DFT results

## a-Si₃N₄ with an areal density of 4.3 per nm² for NH₂ and 4.3 per nm² for NH, (cyclopentadienyl)tris(dimethylamido)hafnium adsorbed on a full inhibitor layer of acetic acid (bound by AcOH + NH2* → C2H3O2* + NH3; 4.3 per nm²), less one molecule per cell,, surface cell area 1.16 nm²
r²SCAN+rVV10 results
remark: one patch of a glass that a learned potential made; the slab has a lower form
d_min(H_molecule–O_inhibitor): 2.25 angstrom
vertical distance of the precursor's Hf above the undisturbed layer's highest heavy atom: 1.2 angstrom
adsorbate net charge from Bader analysis: 0.03 e

## amorphous SiO₂ surface with an OH density of 4.1 nm⁻², tricarbonyl(trimethylenemethane)ruthenium adsorbed on a full inhibitor layer of butanoic acid (bound by nPrCOOH + OH* → C4H7O2* + H2O; 3.4 per nm²), surface cell area 1.45 nm²
r²SCAN+rVV10 results
remark: one patch of a glass that a learned potential made; the slab has a lower form
d_min(H_molecule–O_inhibitor): 2.54 angstrom
vertical distance of the precursor's Ru above the undisturbed layer's highest heavy atom: -0.6 angstrom
adsorbate net charge from Bader analysis: 0.00 e